Relaxed structures from a DFT study of an ordered monolayer of the aminosilane C15H33NSi (O-H* + R-SiMe2(NMe2) → O-SiMe2R* + HNMe2, R = undec-10-enyl) on 4H-SiC(0001), with one OH on each top Si atom

They can include metastable forms, forms that only their symmetry keeps from distorting, and reference structures, such as a clean host or a free molecule. Many lattices were held, and may come from another functional. Learned potentials proposed many of the starting structures, and made any amorphous part.

A slab (29 C, 34 H, 4 O and 17 Si atoms), relaxed in rev-vdW-DF2 with the first 12 atoms held:
84
Lattice="-5.3259 3.0749 0 0 -6.1498 0 0 0 48" pbc="T T F"
H 0 -3.075 1
H -2.663 -1.537 1
H 0 0 1
H -2.663 1.538 1
C 0 -3.075 2.098
C -2.663 -1.537 2.098
C 0 0 2.098
C -2.663 1.537 2.098
Si -1.775 -3.075 2.729
Si -4.438 -1.537 2.729
Si -1.775 0 2.729
Si -4.438 1.537 2.729
C -1.775 -3.076 4.624
C -4.438 -1.536 4.623
C -1.776 -0.001 4.624
C -4.438 1.538 4.627
Si -0.001 -6.147 5.255
Si -0.001 -3.074 5.261
Si -2.663 -1.54 5.257
Si -2.662 1.537 5.261
C -0.003 -6.142 7.142
C -2.663 -1.544 7.147
C -0.001 -3.072 7.155
C -2.662 1.536 7.155
Si -0.886 -4.612 7.799
Si -3.562 -3.08 7.79
Si -0.886 -1.524 7.784
Si -3.547 -0.008 7.783
C -0.881 -4.604 9.713
C -3.57 -3.093 9.688
C -0.883 -1.513 9.677
C -3.538 -0.022 9.68
Si -2.653 -1.572 10.274
Si -5.311 0.025 10.267
Si -2.66 1.522 10.294
Si -0.007 -6.139 10.38
O -2.54 -1.715 11.937
O -5.194 0.168 11.92
O -5.295 -3.05 12.037
O -2.645 1.485 11.957
H -0.704 -2.56 12.308
H -3.113 -2.428 12.292
H -3.462 1.056 12.303
Si -0.124 -6.044 13.715
H -4.514 -0.682 13.949
H -2.54 -0.503 13.946
H -0.962 -3.74 14.133
H -3.01 -3.416 14.283
H -3.961 1.226 14.286
C -0.044 -4.298 14.36
H -1.485 -1.794 14.503
C -1.627 -0.7 14.519
C -3.993 2.3 14.514
H -5.256 -1.271 15.454
H -4.139 2.385 15.606
C -1.793 -0.217 15.981
H -2.418 0.692 15.98
H -0.823 0.096 16.411
H -0.883 -2.779 16.539
H -3.214 -1.8 16.458
C -2.378 -1.263 16.941
C -1.315 -2.257 17.412
H -2.807 -0.752 17.824
H -0.479 -1.686 17.864
H -2.609 -3.908 17.977
H -0.226 -4.727 18.075
C -1.806 -3.289 18.427
C -0.679 -4.193 18.931
H -2.27 -2.766 19.286
H -5.199 -0.487 19.355
H -1.935 0.31 19.585
H -4.919 2.515 19.651
C -1.122 -5.205 19.987
C -5.301 -3.013 20.482
H -1.569 -4.666 20.845
H -4.455 -2.369 20.791
H -1.17 -1.541 21.354
C -0.369 -0.843 21.659
H -0.008 -3.565 22.102
C -4.532 1.467 22.215
C -4.483 0.142 22.373
H -0.796 -0.201 22.456
H -3.659 2.072 22.498
H -3.602 -0.359 22.78

A slab (29 C, 34 H, 4 O and 17 Si atoms), relaxed in rev-vdW-DF2 with the first 12 atoms held:
84
Lattice="-5.3259 3.0749 0 0 -6.1498 0 0 0 48" pbc="T T F"
H 0 -3.075 1
H -2.663 -1.537 1
H 0 0 1
H -2.663 1.538 1
C 0 -3.075 2.098
C -2.663 -1.537 2.098
C 0 0 2.098
C -2.663 1.537 2.098
Si -1.775 -3.075 2.729
Si -4.438 -1.537 2.729
Si -1.775 0 2.729
Si -4.438 1.537 2.729
C -1.775 -3.074 4.623
C -4.439 -1.537 4.626
C -1.776 0 4.624
C -4.437 1.536 4.624
Si -2.661 -4.611 5.258
Si -0.001 -3.074 5.26
Si -2.663 -1.538 5.26
Si -0.001 -0.002 5.256
C -2.658 -4.608 7.148
C -0.002 -0.005 7.143
C -0.003 -3.074 7.154
C -2.666 -1.538 7.153
Si -0.88 -4.622 7.789
Si -3.56 -3.077 7.791
Si -0.89 -1.533 7.797
Si -3.548 0.007 7.78
C -0.867 -4.626 9.69
C -3.565 -3.075 9.688
C -0.892 -1.532 9.706
C -3.54 0.019 9.672
Si -2.638 -4.594 10.278
Si -2.674 -1.532 10.289
Si -5.311 0.003 10.264
Si 0 -0.01 10.384
O -2.465 -4.518 11.937
O -2.717 -1.513 11.946
O -5.193 -0.019 11.928
O -5.282 3.031 12.042
H -0.705 -3.399 12.344
H -3.512 -1.021 12.257
H -3.229 -4.117 12.399
Si -0.061 -0.006 13.717
H -2.469 -0.579 14.027
H -4.488 -0.731 14.084
H -3.754 1.168 14.135
H -0.932 -3.872 14.283
H -2.963 -3.387 14.351
C -5.319 -1.349 14.433
H -1.418 -1.905 14.497
C -3.899 2.2 14.479
C -1.543 -0.811 14.561
H -5.192 -1.47 15.521
H -4.097 2.15 15.565
C -1.671 -0.362 16.036
H -2.27 0.564 16.065
H -3.103 -1.943 16.499
H -0.687 -0.085 16.458
H -0.763 -2.915 16.593
C -2.269 -1.409 16.99
C -1.208 -2.404 17.465
H -0.381 -1.831 17.932
H -2.704 -0.901 17.872
H -2.493 -4.07 18.001
H -0.108 -4.872 18.134
C -1.704 -3.446 18.466
C -0.575 -4.339 18.985
H -2.186 -2.932 19.322
H -5.104 -0.625 19.415
H -1.819 0.151 19.629
H -4.797 2.382 19.715
C -1.017 -5.355 20.037
C -5.192 -3.15 20.543
H -1.477 -4.818 20.89
H -4.355 -2.5 20.861
H -1.069 -1.678 21.404
C -0.265 -0.985 21.714
H -5.258 -0.633 22.194
C -4.433 1.317 22.27
C -4.399 -0.006 22.448
H -0.691 -0.346 22.515
H -3.55 1.914 22.539
H -3.52 -0.51 22.857

A slab (29 C, 34 H, 4 O and 17 Si atoms), relaxed in rev-vdW-DF2 with the first 12 atoms held:
84
Lattice="-5.3259 3.0749 0 0 -6.1498 0 0 0 48" pbc="T T F"
H 0 -3.075 1
H -2.663 -1.537 1
H 0 0 1
H -2.663 1.538 1
C 0 -3.075 2.098
C -2.663 -1.537 2.098
C 0 0 2.098
C -2.663 1.537 2.098
Si -1.775 -3.075 2.729
Si -4.438 -1.537 2.729
Si -1.775 0 2.729
Si -4.438 1.537 2.729
C -1.774 -3.074 4.627
C -4.438 -1.538 4.624
C -1.775 0.002 4.624
C -4.437 1.536 4.623
Si -2.663 -1.533 5.255
Si -5.324 0 5.26
Si -2.664 1.539 5.261
Si -5.325 3.073 5.257
C -2.663 -1.529 7.142
C -5.324 3.069 7.147
C -2.664 -4.608 7.155
C -5.322 -0.001 7.153
Si -0.883 -4.618 7.779
Si -3.546 -3.059 7.786
Si -0.895 -1.543 7.791
Si -3.546 0.001 7.801
C -0.873 -4.632 9.671
C -3.539 -3.047 9.682
C -0.899 -1.556 9.688
C -3.538 0.007 9.718
Si -2.642 -4.587 10.264
Si -5.318 -0.018 10.299
Si -5.311 3.046 10.266
Si -2.657 -1.526 10.387
O -2.52 -4.445 11.919
O -5.192 2.912 11.925
O -5.294 -0.094 11.958
O -2.57 -1.503 12.051
H -3.369 -4.132 12.31
H -0.799 -3.579 12.299
H -0.602 -0.685 12.31
Si -2.807 -1.437 13.727
H -3.709 0.86 14.028
H -1.926 0.872 13.995
H -0.406 -2.105 14.104
H -5.263 -1.836 14.051
H -4.351 -3.346 14.316
C -2.806 0.324 14.344
C -4.331 -2.255 14.441
H -1.524 -3.374 14.59
C -1.365 -2.282 14.617
H -2.783 0.305 15.444
H -4.291 -2.049 15.527
C -1.23 -1.825 16.085
H -0.951 -0.756 16.097
H -4.653 0.264 16.176
H -2.2 -1.891 16.615
C -0.16 -2.603 16.864
H -0.554 -3.592 17.171
H -2.889 0.618 17.715
H -4.767 2.289 17.774
C -4.925 1.232 18.07
C -3.591 0.674 18.571
H -0.338 -1.818 18.895
H -3.721 -0.369 18.924
H -0.884 -5.018 19.155
H -2.922 -3.574 19.352
C -2.953 1.516 19.677
C -1.54 -5.088 20.045
H -1.563 -0.012 20.315
H -3.592 1.489 20.581
H -0.786 -3.238 20.893
H -4.178 -1.813 20.872
C -0.929 -4.292 21.199
C -4.92 -1.794 21.691
H -1.643 -4.273 22.044
H -5.087 -2.853 21.976
H -2.336 -0.895 22.245
C -4.358 -1.058 22.871
C -3.084 -0.682 23.015
H -5.077 -0.829 23.67
H -2.738 -0.159 23.908

A slab (33 C, 36 H, 5 O and 21 Si atoms), relaxed in rev-vdW-DF2 with the first 15 atoms held:
95
Lattice="-5.3259 -6.1498 0 2.663 -4.6124 0 0 0 48" pbc="T T F"
H -2.663 -7.687 1
H 0 -6.149 1
H -2.663 -4.612 1
H 0 -3.075 1
H 0 0 1
C -2.663 -7.687 2.098
C 0 -6.15 2.098
C -2.663 -4.612 2.098
C 0 -3.075 2.098
C 0 0 2.098
Si -1.775 -9.225 2.729
Si -1.775 -6.15 2.729
Si 0.888 -4.612 2.729
Si -1.775 -3.075 2.729
Si 0.888 -1.538 2.729
C -1.775 -9.224 4.623
C -4.438 -7.686 4.626
C -1.777 -6.15 4.625
C 0.889 -4.614 4.624
C -1.773 -3.076 4.625
Si -2.663 -10.759 5.26
Si -2.662 -7.69 5.26
Si -0.001 -6.152 5.257
Si -2.664 -4.612 5.261
Si 0.004 -3.076 5.259
C -0.002 -6.152 7.146
C 0.007 -3.076 7.15
C -2.661 -10.758 7.152
C -2.662 -7.692 7.151
C -2.667 -4.611 7.152
Si -3.545 -9.221 7.809
Si -0.893 -7.685 7.803
Si -3.545 -6.159 7.791
Si -0.889 -4.613 7.779
Si -0.887 -1.538 7.773
C -3.549 -9.22 9.735
C -0.894 -7.681 9.712
C -3.547 -6.165 9.68
C -0.896 -4.612 9.673
C -0.889 -1.537 9.659
Si 0.001 -6.131 10.291
Si -2.669 -4.623 10.287
Si -0.025 -3.073 10.279
Si 0.005 -0.013 10.283
Si -2.657 -7.68 10.395
O 0.033 -5.949 11.946
O -2.657 -4.674 11.941
O -0.21 -2.97 11.946
O -2.677 -7.673 12.043
O -5.265 -6.197 11.954
H -3.415 -5.178 12.309
H 0.098 -0.965 12.306
H 0.609 -6.609 12.39
H -0.08 -3.833 12.403
Si -2.576 -7.639 13.722
H 1.766 -3.77 13.753
H -2.721 -3.462 13.781
H -4.296 -5.829 14.206
H 0.626 -2.541 14.274
C -3.655 -9.037 14.403
C -0.813 -7.54 14.365
H -0.548 -6.471 14.399
H -2.624 -5.285 14.536
C -3.307 -6.14 14.557
H 1.645 -5.359 15.292
H -0.79 -7.915 15.401
H -3.416 -6.444 15.616
C 1.866 -3.305 15.876
H 0.174 -4.649 15.951
H -2.389 -9.473 16.148
C 1.271 -4.699 16.1
H -1.324 -2.713 16.533
H 1.39 -2.573 16.555
H -0.119 -6.71 17.305
C 1.574 -5.388 17.432
C -1.685 -2.183 17.436
H -1.681 -4.912 17.565
H 0.009 -0.832 17.575
H 1.176 -4.799 18.28
H -3.156 -4.274 18.296
C -2.075 -4.431 18.482
H -2.352 -7.221 18.559
C -1.411 -3.062 18.654
H -0.32 -3.179 18.802
H -3.764 -6.391 19.221
C -2.72 -6.68 19.452
H -2.619 -9.449 19.618
H -1.795 -2.578 19.572
C -1.922 -5.386 19.663
H -0.854 -5.619 19.831
C -2.696 -8.931 20.578
C -2.739 -7.597 20.638
H -2.284 -4.889 20.582
H -2.751 -9.555 21.473
H -2.83 -7.109 21.618

A slab (33 C, 36 H, 5 O and 21 Si atoms), relaxed in rev-vdW-DF2 with the first 15 atoms held:
95
Lattice="-5.3259 -6.1498 0 2.663 -4.6124 0 0 0 48" pbc="T T F"
H -2.663 -7.687 1
H 0 -6.149 1
H -2.663 -4.612 1
H 0 -3.075 1
H 0 0 1
C -2.663 -7.687 2.098
C 0 -6.15 2.098
C -2.663 -4.612 2.098
C 0 -3.075 2.098
C 0 0 2.098
Si -1.775 -9.225 2.729
Si -1.775 -6.15 2.729
Si 0.888 -4.612 2.729
Si -1.775 -3.075 2.729
Si 0.888 -1.538 2.729
C -1.776 -9.224 4.624
C -1.775 -6.152 4.625
C 0.888 -4.611 4.625
C -1.774 -3.076 4.624
C 0.887 -1.537 4.624
Si -2.665 -7.688 5.262
Si 0.003 -6.151 5.256
Si -2.663 -4.615 5.257
Si 0.002 -3.073 5.261
Si 0 0.001 5.259
C 0.004 -6.15 7.145
C -5.325 -6.149 7.149
C -2.663 -4.616 7.145
C -2.667 -7.69 7.155
C 0.003 -3.071 7.155
Si -0.887 -7.688 7.777
Si -3.556 -6.15 7.798
Si -0.886 -4.613 7.778
Si 1.779 -3.084 7.802
Si -0.884 -1.53 7.796
C -3.542 -9.238 9.712
C -0.881 -7.687 9.668
C -3.552 -6.147 9.702
C -0.879 -4.61 9.67
C -0.879 -1.524 9.7
Si -2.648 -7.689 10.281
Si 0.005 -6.147 10.282
Si -2.644 -4.606 10.283
Si 0.006 -3.069 10.288
Si -5.312 -6.151 10.392
O -2.539 -7.728 11.943
O 0.061 -6.18 11.943
O -2.469 -4.575 11.942
O -5.235 -6.147 12.044
O 0.06 -2.986 11.952
H -0.824 -2.789 12.337
H -3.381 -8.003 12.367
H -0.764 -5.88 12.382
H -3.263 -4.268 12.426
Si -5.229 -6.155 13.719
H 0.301 -4.327 13.761
H -1.657 -8.342 13.944
H 0.837 -2.4 14.156
H 0.793 -5.92 14.291
C -1.585 -9.32 14.434
C 1.019 -4.843 14.414
C -4.284 -7.543 14.533
H -3.203 -7.361 14.538
H -3.187 -5.006 14.466
H -1.146 -3.683 15.284
H -1.905 -9.185 15.481
H 0.71 -1.362 15.588
C 0.767 -4.448 15.884
H -1.224 -5.28 16.022
C -0.738 -4.288 16.119
H 1.272 -3.5 16.139
H -0.345 -7.581 16.495
H 1.181 -5.21 16.571
H -3.149 -4.504 17.343
C -1.187 -3.624 17.423
C -2.71 -3.491 17.425
H -2.438 -6.815 17.456
H -0.72 -2.623 17.501
H -2.607 -8.357 18.294
H -4.672 -6.172 18.263
H -0.84 -4.197 18.304
C -2.219 -7.327 18.414
C -0.7 -7.384 18.602
H -0.293 -6.359 18.692
H 0.462 -1.53 19.178
C -4.506 -6.638 19.257
C -2.994 -6.635 19.533
H -0.456 -7.897 19.553
H -2.637 -5.594 19.647
C -2.652 -10.515 20.281
H -2.333 -9.486 20.496
H -2.799 -7.136 20.5
H 1.272 -5.886 20.752
C 1.619 -4.863 20.931
H 1.066 -4.273 21.665

A slab (33 C, 36 H, 5 O and 21 Si atoms), relaxed in rev-vdW-DF2 with the first 15 atoms held:
95
Lattice="-5.3259 -6.1498 0 2.663 -4.6124 0 0 0 48" pbc="T T F"
H -2.663 -7.687 1
H 0 -6.149 1
H -2.663 -4.612 1
H 0 -3.075 1
H 0 0 1
C -2.663 -7.687 2.098
C 0 -6.15 2.098
C -2.663 -4.612 2.098
C 0 -3.075 2.098
C 0 0 2.098
Si -1.775 -9.225 2.729
Si -1.775 -6.15 2.729
Si 0.888 -4.612 2.729
Si -1.775 -3.075 2.729
Si 0.888 -1.538 2.729
C -1.776 -9.223 4.624
C -4.437 -7.685 4.626
C -1.778 -6.15 4.625
C 0.889 -4.615 4.624
C -1.774 -3.077 4.624
Si -2.662 -10.759 5.262
Si -2.663 -7.687 5.263
Si -0.002 -6.154 5.256
Si -2.666 -4.612 5.261
Si 0.004 -3.076 5.256
C -0.004 -6.156 7.144
C 0.006 -3.076 7.143
C -2.661 -10.757 7.155
C -2.662 -7.688 7.157
C -2.669 -4.613 7.154
Si -3.549 -9.219 7.808
Si -0.893 -7.689 7.807
Si -3.548 -6.157 7.802
Si -0.887 -4.612 7.771
Si -0.888 -1.539 7.77
C -3.546 -9.216 9.723
C -0.889 -7.688 9.726
C -3.543 -6.162 9.708
C -0.883 -4.612 9.656
C -0.884 -1.54 9.652
Si 0.019 -6.134 10.272
Si -2.643 -4.624 10.282
Si -0.006 -3.072 10.29
Si 0.005 -0.011 10.289
Si -2.659 -7.688 10.409
O -5.255 -6.21 11.946
O 0.192 -6.041 11.94
O -2.472 -4.71 11.947
O -0.03 -3.081 11.947
O -2.602 -7.676 12.056
H 1.889 -5.016 12.321
H -0.914 -2.929 12.341
H -0.595 -5.642 12.373
H -3.264 -5.056 12.41
Si -2.659 -7.62 13.733
H 1.654 -3.744 13.822
H -2.785 -3.375 13.817
H -4.367 -5.783 14.107
H 0.545 -2.492 14.302
C -0.902 -7.505 14.415
C 1.585 -2.844 14.445
H -0.64 -6.436 14.499
C -3.402 -6.097 14.517
H -2.708 -5.249 14.545
H -0.875 -7.914 15.437
H 1.552 -5.298 15.387
H -3.574 -6.395 15.569
C 1.784 -3.236 15.924
H 0.074 -4.556 15.999
H -2.47 -9.417 16.192
C 1.168 -4.616 16.173
H 1.323 -2.484 16.593
H -1.437 -2.623 16.657
H -0.26 -6.604 17.363
C 0.831 -6.687 17.535
C 1.431 -5.281 17.525
H -1.785 -4.803 17.711
H -0.14 -0.727 17.701
H -3.31 -4.172 18.34
H 1.01 -4.675 18.351
C -2.24 -4.311 18.595
H -2.466 -7.103 18.693
C -1.602 -2.931 18.779
H -0.517 -3.033 18.979
H -3.937 -6.289 19.236
C -2.908 -6.557 19.548
H -2.035 -2.436 19.67
H -2.741 -9.319 19.752
C -2.148 -5.247 19.798
H -1.09 -5.458 20.041
C -2.915 -8.795 20.696
C -3.004 -7.463 20.739
H -2.581 -4.743 20.683
H -3.032 -9.415 21.589
H -3.192 -6.97 21.702

A slab (37 C, 38 H, 6 O and 25 Si atoms), relaxed in rev-vdW-DF2 with the first 18 atoms held:
106
Lattice="-5.3259 6.1498 0 -5.3259 -3.0749 0 0 0 48" pbc="T T F"
H -2.663 -1.537 1
H -5.326 0 1
H 0 0 1
H -7.989 1.538 1
H -2.663 1.538 1
H -5.326 3.075 1
C -2.663 -1.538 2.098
C -5.326 0 2.098
C 0 0 2.098
C -7.989 1.537 2.098
C -2.663 1.537 2.098
C -5.326 3.075 2.098
Si -4.438 -1.538 2.729
Si -7.101 0 2.729
Si -1.775 0 2.729
Si -4.438 1.537 2.729
Si -7.101 3.075 2.729
Si -4.438 4.612 2.729
C -4.438 -1.538 4.627
C -7.102 0 4.621
C -1.776 -0.001 4.625
C -4.439 1.54 4.623
C -7.101 3.073 4.626
C -4.437 4.613 4.625
Si -5.327 0.003 5.254
Si -7.988 1.535 5.262
Si -2.664 1.54 5.255
Si -5.325 3.078 5.26
Si -7.987 4.61 5.261
Si -5.327 6.148 5.261
C -5.328 0.006 7.141
C -2.665 1.54 7.141
C -7.988 1.533 7.155
C -5.325 3.081 7.152
C -7.985 4.606 7.154
C -5.328 6.146 7.153
Si -6.214 -1.534 7.774
Si -3.55 -0.001 7.771
Si -6.209 1.549 7.791
Si -8.878 3.068 7.791
Si -3.556 3.071 7.8
Si -6.212 4.609 7.811
C -6.208 -1.528 9.663
C -3.545 -0.004 9.654
C -6.2 1.557 9.689
C -8.875 3.057 9.691
C -3.554 3.064 9.709
C -6.209 4.611 9.733
Si -5.32 -3.059 10.301
Si -2.672 -1.543 10.297
Si -5.311 0.01 10.264
Si -7.966 1.521 10.29
Si -2.647 1.519 10.284
Si -5.318 3.077 10.393
O -2.719 -1.513 11.948
O -5.227 0.051 11.927
O -7.789 1.442 11.949
O -5.235 -2.951 11.97
O -2.519 1.412 11.955
O -5.237 3.079 12.046
H -3.562 -1.875 12.306
H -6.057 0.412 12.317
H -0.738 0.512 12.341
H -3.245 0.868 12.333
H -8.587 1.153 12.436
Si -5.394 3.087 13.722
H -7.902 3.147 13.945
H -4.114 0.918 14.026
H -9.739 2.282 14.076
H -6.517 0.04 14.173
H -7.158 4.726 14.29
H -8.475 1.038 14.368
C -7.043 3.637 14.402
C -4.217 4.345 14.456
C -4.895 1.462 14.581
C -5.979 0.476 15.035
H -4.642 -1.206 15.323
H -1.62 0.933 15.42
H -4.38 1.832 15.492
H -7.037 3.396 15.48
H -4.439 4.349 15.539
H -6.743 1.015 15.625
C -5.432 -0.67 15.887
C -6.514 -1.659 16.32
H -2.332 -0.946 16.753
H -4.932 -0.249 16.782
H -2.021 1.964 16.8
H -10.474 2.898 16.789
C -0.674 0.337 17.271
H -5.728 3.765 17.501
H -8.134 2.95 17.552
C -1.737 -0.698 17.651
H -6.177 1.445 18.059
H -3.273 3.606 18.053
H -5.592 -2.264 18.184
C -6.476 4.159 18.219
H -2.45 -0.257 18.374
C -7.524 3.075 18.467
C -6.916 1.715 18.842
C -7.945 0.63 18.931
H -5.913 4.368 19.148
H -8.227 3.397 19.257
H -6.357 1.789 19.792
H -3.585 2.119 19.956
C -2.807 2.885 19.967
H -7.512 -0.125 20.866

A slab (37 C, 38 H, 6 O and 25 Si atoms), relaxed in rev-vdW-DF2 with the first 18 atoms held:
106
Lattice="-7.9889 -4.6124 0 2.663 -4.6124 0 0 0 48" pbc="T T F"
H -5.326 -6.15 1
H -2.663 -4.612 1
H -5.326 -3.075 1
H 0 -3.075 1
H -2.663 -1.537 1
H 0 0 1
C -5.326 -6.15 2.098
C -2.663 -4.612 2.098
C -5.326 -3.075 2.098
C 0 -3.075 2.098
C -2.663 -1.538 2.098
C 0 0 2.098
Si -4.438 -7.687 2.729
Si -1.775 -6.15 2.729
Si -4.438 -4.612 2.729
Si 0.888 -4.612 2.729
Si -1.775 -3.075 2.729
Si 0.888 -1.538 2.729
C -4.438 -7.685 4.626
C -7.1 -6.149 4.625
C -1.777 -6.149 4.625
C -4.44 -4.612 4.626
C 0.889 -4.614 4.623
C -1.776 -3.077 4.625
Si -5.325 -6.149 5.265
Si -7.987 -4.611 5.259
Si -2.666 -4.613 5.264
Si -5.326 -3.074 5.261
Si 0.002 -3.076 5.254
Si -2.664 -1.54 5.256
C 0.003 -3.077 7.14
C -2.664 -1.541 7.146
C -5.325 -6.148 7.161
C -7.985 -4.611 7.15
C -2.668 -4.614 7.16
C -5.325 -3.074 7.152
Si -3.549 -6.159 7.805
Si -6.21 -4.604 7.802
Si -0.885 -4.612 7.779
Si -3.557 -3.074 7.801
Si 1.774 -3.076 7.791
Si -0.885 -1.541 7.774
C -6.211 -7.69 9.695
C -3.544 -6.163 9.713
C -6.203 -4.598 9.705
C -0.878 -4.611 9.673
C -3.552 -3.071 9.71
C -0.878 -1.543 9.66
Si -5.321 -6.146 10.302
Si -7.978 -4.62 10.292
Si -2.647 -4.616 10.277
Si 0.008 -3.073 10.299
Si -2.639 -1.53 10.278
Si -5.316 -3.075 10.396
O -2.518 -4.653 11.937
O -2.453 -1.48 11.945
O -5.258 -6.083 11.963
O -7.899 -4.693 11.951
O -5.262 -3.068 12.048
O 0.064 -3.069 11.968
H -6.142 -5.895 12.354
H -0.589 -5.792 12.426
H -3.352 -4.931 12.374
H 1.883 -4.901 12.359
H -0.807 -2.888 12.383
Si -5.256 -3.099 13.725
H -5.103 -7.627 13.833
H -1.642 -5.292 13.95
H -4.453 -5.492 14.119
H -7.171 -5.469 14.208
H -3.162 -4.255 14.295
C -1.592 -6.269 14.441
C -4.223 -4.475 14.45
C -4.304 -7.929 14.527
H -3.198 -1.97 14.482
C -7.219 -4.744 15.042
H 1.257 -4.636 15.13
H -0.879 -2.416 15.343
H -4.347 -7.237 15.392
H -1.925 -6.123 15.483
H -4.388 -4.435 15.541
H -6.417 -5.042 15.741
C 2.105 -4.934 15.778
C -0.729 -1.773 16.234
H -2.164 -4.027 16.533
H 2.078 -4.257 16.654
H 0.22 -2.123 16.686
H -0.136 -6.166 16.823
C -1.874 -2.006 17.221
C -2.113 -3.491 17.498
H -3.641 -5.807 17.561
H -4.258 -3.36 17.752
H -1.24 -3.915 18.032
H -1.66 -1.476 18.169
C -3.386 -3.781 18.292
C -3.61 -5.274 18.532
H -5.778 -5.229 18.744
H 1.034 -2.773 18.791
H -2.743 -5.69 19.079
C -6.094 -7.795 19.33
C -4.897 -5.578 19.313
H -3.349 -3.253 19.265
C -5.043 -7.033 19.643
H 1.852 -4.242 19.596
H -4.197 -7.487 20.178
H -4.874 -4.993 20.254

A slab (37 C, 38 H, 6 O and 25 Si atoms), relaxed in rev-vdW-DF2 with the first 18 atoms held:
106
Lattice="-5.3259 6.1498 0 -5.3259 -3.0749 0 0 0 48" pbc="T T F"
H -2.663 -1.537 1
H -5.326 0 1
H 0 0 1
H -7.989 1.538 1
H -2.663 1.538 1
H -5.326 3.075 1
C -2.663 -1.538 2.098
C -5.326 0 2.098
C 0 0 2.098
C -7.989 1.537 2.098
C -2.663 1.537 2.098
C -5.326 3.075 2.098
Si -4.438 -1.538 2.729
Si -7.101 0 2.729
Si -1.775 0 2.729
Si -4.438 1.537 2.729
Si -7.101 3.075 2.729
Si -4.438 4.612 2.729
C -4.438 -1.539 4.627
C -7.101 -0.001 4.622
C -1.777 0 4.625
C -4.439 1.539 4.623
C -7.1 3.073 4.627
C -4.437 4.613 4.624
Si -5.326 0.001 5.254
Si -7.988 1.534 5.262
Si -2.665 1.54 5.257
Si -5.324 3.078 5.261
Si -7.986 4.61 5.261
Si -5.328 6.147 5.26
C -5.325 0.003 7.14
C -2.666 1.54 7.146
C -7.986 1.532 7.154
C -5.321 3.081 7.154
C -7.985 4.606 7.153
C -5.332 6.144 7.151
Si -6.215 -1.535 7.774
Si -3.549 -0.003 7.774
Si -6.205 1.547 7.788
Si -8.882 3.068 7.784
Si -3.553 3.073 7.808
Si -6.212 4.606 7.813
C -6.209 -1.528 9.663
C -3.544 -0.005 9.666
C -6.197 1.556 9.679
C -8.885 3.061 9.675
C -3.549 3.069 9.727
C -6.212 4.606 9.737
Si -5.325 -3.061 10.305
Si -5.315 0.014 10.261
Si -7.972 1.537 10.288
Si -2.644 1.523 10.288
Si -8.002 4.6 10.291
Si -5.318 3.073 10.404
O -5.196 0.049 11.927
O -7.895 1.52 11.948
O -5.276 -2.94 11.971
O -2.495 1.43 11.956
O -8.046 4.532 11.955
O -5.322 3.03 12.051
H -3.642 -1.689 12.299
H -0.796 0.509 12.32
H -7.841 2.424 12.331
H -6.02 0.36 12.362
H -3.307 1.077 12.383
Si -5.311 3.142 13.728
H -9.66 2.316 13.973
H -4.039 0.958 14.077
H -6.478 0.12 14.189
H -8.395 1.065 14.194
H -7.848 3.201 14.219
H -7.067 4.801 14.266
C -4.112 4.4 14.392
C -6.926 3.729 14.477
C -4.832 1.518 14.605
C -5.928 0.543 15.051
H -4.612 -1.156 15.33
H -1.596 1.002 15.408
H -4.328 1.894 15.521
H -4.26 4.443 15.486
H -6.688 1.091 15.64
H -6.787 3.611 15.566
C -5.399 -0.617 15.896
C -6.493 -1.598 16.314
H -2.36 -0.864 16.773
H -4.898 -0.211 16.797
H -1.998 2.031 16.791
H -10.493 2.921 16.774
C -0.672 0.388 17.264
H -8.135 3.021 17.503
H -5.735 3.854 17.563
C -1.757 -0.616 17.665
H -3.285 3.669 17.989
H -6.192 1.527 18.084
H -5.564 -2.219 18.169
C -6.516 4.238 18.25
H -2.456 -0.146 18.384
C -7.567 3.146 18.445
C -6.964 1.789 18.838
C -7.989 0.697 18.889
H -8.307 3.457 19.206
H -5.994 4.443 19.203
H -6.442 1.864 19.809
H -3.656 2.181 19.884
C -2.883 2.952 19.92
H -7.621 -0.052 20.84
